Simulation summary

DFT (r2SCAN) gives an O atom (neighbours Zn at 1.90 Å (which has 4 O), Zn at 1.95 Å (4 O), In at 2.08 Å (5 O), Zn at 2.15 Å (3 O); 3.63 Å from the defect) at an O vacancy with one H 4.3 Å away (charge +1; as H on metal; the missing O was bonded to 2 In and 1 Ga; the metals nearest to the vacant site are Ga at 1.9 Å, In at 2.4 Å, In at 2.9 Å, Zn at 3.3 Å and Zn at 4.0 Å) in amorphous InGaZnO4 with a low mass density of 4.75 g cm⁻³ (remark: such values missed their lab check; a learned potential made the glass; the sign means little, as η is near 1) an oxygen-17 quadrupolar coupling C_Q of -2.33 MHz and a η (EFG) of 0.98. hybrid DFT (HSE06) gives the (B_Si–Mg_Si) defect complex in 4H-SiC (4H polytype, charge +1, spin 1, on the quasi-cubic site of Si and the quasi-cubic site of Si, about C1 symmetry, nucleus: B with 4 C at 1.62 to 1.82 Å, part of the defect, 3.62 Å from the atom with the most spin) (remark: in a test radical the isotropic part was over 25% off the all-electron value) a ¹¹B Fermi contact term A_iso of -0.63 MHz and an A_dip(¹¹B) (A∥ = A_iso + 2A_dip) of 0.15 MHz. r2SCAN+rVV10 gives a cluster of 5 gold atoms on the otherwise adsorbate-free (110) face of rutile TiO2 (lowest form found, unreacted with the surface) (remark: this method missed its lab check; depends on the slab's thickness) an island binding energy per atom with respect to well-separated adatoms (> 0 if bound) of 1.53 eV, a single-atom removal energy, referenced to an isolated adatom on the surface of 1.75 eV, an excess energy per atom relative to the bulk metal of 1.25 eV, a binding energy per atom relative to free atoms (positive = bound) of 2.57 eV and a fragmentation energy into adsorbed clusters of 3 and 2 atoms of 1.27 eV. DFT (PBEsol) predicts that the band of the skeletal bend at Mo bonded to Cl and three O (mixed with the skeletal bend at Y bonded to six O; Y-O stretch of O bonded to Mo and Y; 2 modes per cell) at the reacting site after the step O-H* + MoO2Cl2 → O-MoO2Cl* + HCl on hydroxylated bixbyite Y2O3(111) surface with 3.1 bridging OH/nm² (1.9 nm² cell) (remark: not checked against measurements; the product may have lower forms) has an absolute IR intensity A per cell (E-field perpendicular to the surface) of 1.1 km/mol. LAK on r2SCAN geometries gives an O atom (bonded to 3 Ga; 3.02 Å from the defect) at interstitial H (charge +1; as a hydroxyl; nearest metals Ga at 2.5 Å, Ga at 2.5 Å, Ga at 2.8 Å, Ga at 2.9 Å and Ga at 3.2 Å) in amorphous Ga2O3 (remark: such values missed their lab check; a learned potential made the glass; includes a lasting rearrangement of the glass) an oxygen-17 quadrupolar coupling C_Q of 5.59 MHz. RPBE//rev-vdW-DF2 predicts that the surface reaction Ru(acac)2(CO)2* -> Ru(CH3C(O)CHC(CH2)O)(acac)(CO)2* + H* on the (0001) surface of Ru precovered with 4.4 C2H5 per nm² (1.59 nm² cell, acac: acetylacetonate) (remark: the layer rearranges into a higher form than its reference, and a lower one may exist; the search may have missed a lower arrangement of the layer; the reactant is unbound in this method, so this means little; the top lies below the separated reactants or products) has an activation barrier relative to the adsorbed reactant of -0.01 eV. optB88-vdW//rev-vdW-DF2 gives CHCHCHCHCCHCH* dissociating to CHCHCHCHC* + C2H2* on Al/Cu-terminated η2 CuAl(001) in the b < c < a axis convention (remark: not checked against measurements) a reaction energy relative to isolated adsorbed species, without coadsorbate interactions of 0.35 eV. DFT (r2SCAN) predicts that a Ge dangling bond (backed by two Si and one Ge) near the interface of SiO2 on relaxed Si0.75Ge0.25(001) (1.4 Å into the Si0.75Ge0.25 from interface 1, total charge 0, reaction: Ge• + HF → Ge-F + H) (remark: one path at one site in one model; not checked against measurements) has a reaction energy for infinitely separated reactants and products of 1.35 eV. DFT (PBEsol) gives Bi_As in InAs (neutral) (remark: the host's gap nearly or wholly closes in this functional) a Bi self-force constant (same in all directions) of 8.5 eV/Å². DFT (PBEsol) gives FeAl (Pm-3m, No. 221) (in shear on (110) along [001], other stresses relaxed) (remark: the same calculation in r2SCAN missed its lab check; in r2SCAN an instability sets in before the peak) an ideal shear strength (first maximum of the true stress) of 23.0 GPa. HSE06 on r2SCAN geometries gives Ni on In's site at the P core of the perfect 60° dislocation in InP (F-43m, No. 216) (Burgers vector 1/2⟨110⟩, line along ⟨110⟩, glide plane (111), core structure: glide set, with a 5/7 ring and a single period, one defect per 16.7 Å of line) (remark: the same calculation in r2SCAN missed its lab check in Si; includes the potential of a charged line, which depends on the cell) a dislocation binding energy for a Fermi level 0.81 eV above the valence band maximum, positive if attractive of 1.03 eV and a dislocation binding energy for a Fermi level 1.2 eV above the valence band maximum, positive if attractive of 0.25 eV. hybrid DFT (HSE06) predicts that Sb hopping between interstitial positions in baddeleyite (ZrO2) (path: the lowest for long-range travel within one plane, charge -1) (remark: a rival form or path lies close; not checked against measurements) has a migration volume ΔV_m = ∂E_m/∂P of 7.6 Å³, a slope of migration energy vs. tensile biaxial strain in the (001) plane of -195 meV/% and a strain derivative of the migration barrier for uniaxial stress along [100] (tensile strain positive) of 12 meV/%. r2SCAN ΔSCF gives the nearest metal to an H on metal at an O vacancy holding one H (charge +1) in amorphous In-Ga oxide (In:Ga = 3:1) (remark: not checked against measurements; a learned potential made the glass; without the cell's charged background, about 0.2 eV higher per unit of positive charge; some sites aren't minima in HSE06; some sites include a lasting rearrangement of the glass) an average Ga 2p chemical shift at 10 gallium sites from the mean gallium binding energy in the defect-free film of 0.17 eV, a Ga 2p XPS binding-energy shift from the element's average in the defect-free film (lowest of 10 sites occupied by Ga) of -0.11 eV, a Ga 2p chemical shift with respect to the average Ga 2p binding energy in the defect-free film, highest of 10 sites where that atom is gallium of 0.48 eV, an average Ga 2p BE shift for the 7 sites with 3 O and 1 H nearest neighbors (vs. the Ga mean in the defect-free film) of 0.18 eV and an average Ga 2p BE shift for the 3 sites with 4 O and 1 H nearest neighbors (vs. the Ga mean in the defect-free film) of 0.15 eV. RPBE//rev-vdW-DF2 gives the reaction N2H4* → 2 NH2* on Mo(110) precovered with 1.1 PhMe per nm² (1.75 nm² cell) (remark: not checked against measurements) a reaction energy relative to isolated adsorbed species, without coadsorbate interactions of -2.62 eV. DFT (r2SCAN) predicts that Si at the Σ = 9 (114)[1-10] symmetric tilt grain boundary in fcc Rh (0.82 solute atoms per nm²) (remark: this method missed its lab check) has a segregation energy at the most stable site, relative to the most stable site in bulk Rh (negative = bound) of -0.41 eV. r2SCAN+rVV10 predicts that N-doped Pca2₁ Hf0.5Zr0.5O2 with N substituting on 3.12% of the anion sublattice and compensating O vacancies on 1.56% of O sites ((111) film at -2% biaxial strain, one quasi-random Hf16Zr16O61N2 cell, uniform polarization reversal through the tetragonal structure) (remark: the tetragonal structure is distorted) has a V_TS per cation of 33.23 Å³ and a theoretical band gap (at the transition state) of 3.8 eV.